Calculated properties

Q: What does binary-encounter-Bethe (BEB) theory on G0W0 levels//ωB97X-D3(BJ) give for gaseous In(C5Me5)Me (name: methyl(pentamethylcyclopentadienyl)indium) (remark: not checked against measurements)?
A: The total ionization cross section at an incident electron energy of 50 eV is 34.7 Å², the total ionization cross section at an incident electron energy of 70 eV is 36.1 Å², the total ionization cross section at an incident electron energy of 100 eV is 34.7 Å², the total ionization cross section at an incident electron energy of 200 eV is 27.3 Å², the total ionization cross section at an incident electron energy of 500 eV is 16.0 Å² and the total ionization cross section at an incident electron energy of 1000 eV is 9.67 Å².

Task: estimate the binary-encounter-Bethe (BEB) theory on G0W0 levels//ωB97X-D3(BJ) result for gaseous TaCl2(NH2) (name: amidodichlorotantalum) (remark: not checked against measurements; a ground state's spin is unsure; spin-contaminated).
Answer: total ionization cross section at an incident electron energy of 50 eV 14.8 Å², total ionization cross section at an incident electron energy of 70 eV 15.3 Å², total ionization cross section at an incident electron energy of 100 eV 14.6 Å², total ionization cross section at an incident electron energy of 200 eV 11.2 Å², total ionization cross section at an incident electron energy of 500 eV 6.47 Å² and total ionization cross section at an incident electron energy of 1000 eV 3.89 Å²

Task: estimate the binary-encounter-Bethe (BEB) theory on G0W0 levels//ωB97X-D3(BJ) result for gaseous AlMe(hfac) (name: (hexafluoroacetylacetonato)(methyl)aluminium) (remark: not checked against measurements).
Answer: total ionization cross section at an incident electron energy of 50 eV 20.1 Å², total ionization cross section at an incident electron energy of 70 eV 22.9 Å², total ionization cross section at an incident electron energy of 100 eV 23.8 Å², total ionization cross section at an incident electron energy of 200 eV 20.7 Å², total ionization cross section at an incident electron energy of 500 eV 13.2 Å² and total ionization cross section at an incident electron energy of 1000 eV 8.26 Å²

Task: estimate the binary-encounter-Bethe (BEB) theory on G0W0 levels//ωB97X-D3(BJ) result for gaseous PbBr (name: lead monobromide) (remark: not checked against measurements; too low, as an outer core shell is left out).
Answer: total ionization cross section at an incident electron energy of 50 eV 9.91 Å², total ionization cross section at an incident electron energy of 70 eV 9.50 Å², total ionization cross section at an incident electron energy of 100 eV 8.51 Å², total ionization cross section at an incident electron energy of 200 eV 6.02 Å², total ionization cross section at an incident electron energy of 500 eV 3.24 Å² and total ionization cross section at an incident electron energy of 1000 eV 1.89 Å²

Q: What does binary-encounter-Bethe (BEB) theory on G0W0 levels//ωB97X-D3(BJ) give for gaseous BaMe2 (name: dimethylbarium) (remark: not checked against measurements; too low, as an outer core shell is left out)?
A: The total ionization cross section at an incident electron energy of 50 eV is 14.6 Å², the total ionization cross section at an incident electron energy of 70 eV is 14.2 Å², the total ionization cross section at an incident electron energy of 100 eV is 12.9 Å², the total ionization cross section at an incident electron energy of 200 eV is 9.35 Å², the total ionization cross section at an incident electron energy of 500 eV is 5.13 Å² and the total ionization cross section at an incident electron energy of 1000 eV is 3.02 Å².

Task: estimate the binary-encounter-Bethe (BEB) theory on G0W0 levels//ωB97X-D3(BJ) result for gaseous In(SiH3) (name: (silyl)indium) (remark: not checked against measurements).
Answer: total ionization cross section at an incident electron energy of 50 eV 10.2 Å², total ionization cross section at an incident electron energy of 70 eV 10.1 Å², total ionization cross section at an incident electron energy of 100 eV 9.40 Å², total ionization cross section at an incident electron energy of 200 eV 7.15 Å², total ionization cross section at an incident electron energy of 500 eV 4.16 Å² and total ionization cross section at an incident electron energy of 1000 eV 2.53 Å²

Task: estimate the binary-encounter-Bethe (BEB) theory on G0W0 levels//ωB97X-D3(BJ) result for gaseous Al(tBu) (name: (tert-butyl)aluminium) (remark: not checked against measurements).
Answer: total ionization cross section at an incident electron energy of 50 eV 15.7 Å², total ionization cross section at an incident electron energy of 70 eV 16.0 Å², total ionization cross section at an incident electron energy of 100 eV 15.1 Å², total ionization cross section at an incident electron energy of 200 eV 11.5 Å², total ionization cross section at an incident electron energy of 500 eV 6.51 Å² and total ionization cross section at an incident electron energy of 1000 eV 3.89 Å²

Task: estimate the binary-encounter-Bethe (BEB) theory on G0W0 levels//ωB97X-D3(BJ) result for gaseous La(NH2)(NMe2)2 (name: amidobis(dimethylamido)lanthanum) (remark: not checked against measurements).
Answer: total ionization cross section at an incident electron energy of 50 eV 26.6 Å², total ionization cross section at an incident electron energy of 70 eV 27.8 Å², total ionization cross section at an incident electron energy of 100 eV 26.8 Å², total ionization cross section at an incident electron energy of 200 eV 20.9 Å², total ionization cross section at an incident electron energy of 500 eV 12.1 Å² and total ionization cross section at an incident electron energy of 1000 eV 7.32 Å²